DFT results

## bare monoclinic HfO2(-111), O atom (bonded to C) of intact adsorbed CO, coverage 0.76 per nm²
r2SCAN on r2SCAN+rVV10 geometries results
remark: less sure, as electrons probably drifted into a level that the hole pulls down
Bader charge of O (with the core hole, counting its charge): -0.64 e
adsorbate's gain of Bader electrons with the core hole (which overstates the charge transfer): 0.51

## surface-hydroxylated (0001) α-Al2O3 (areal density of bridging OH = 15.3 nm⁻²), surface O atom (bonded to 2 Al, and to Si of the adsorbate; 0.1 Å above the adsorbate-free surface's top heavy atom; one of 2 alike) beside the adsorbed product of the step O-H* + O-Si(SiCl3)Cl2* → (O)2Si(SiCl3)Cl* + HCl (earlier: Si2Cl6 binds at O-H and loses Cl as HCl; SiCl3 = trichlorosilyl), coverage = 0.73/nm2
r2SCAN on r2SCAN+rVV10 geometries results
remark: the product may have lower forms
Bader charge of O (ground state): -1.63 e
Bader charge of O (with the core hole, counting its charge): -0.94 e
range of the initial-state O 1s shifts over the like atoms (highest less lowest): 0.13 eV

## monoclinic zirconia in P21/c, no. 14, strontium at the zirconium position next to a vacancy on the oxygen sublattice (Sr_Zr–V_O), charge state 0, at the O site coordinated by 3 Zr at 2.05–2.16 Å
r²SCAN results
Bader charge of O (mean over 2 atoms 3.0 Å from the defect's centre, the higher in value of 2 sorts there): -1.33 e
Bader charge of Zr (one atom 3.0 Å from the defect's centre): 2.61 e
Bader charge of O (mean over 3 atoms 3.3 Å from the defect's centre): -1.36 e
Bader charge of Zr (one atom 3.9 Å from the defect's centre): 2.66 e
Bader charge of O (one atom 4.0 Å from the defect's centre): -1.36 e
Bader charge of O (one atom 5.0 Å from the defect's centre): -1.34 e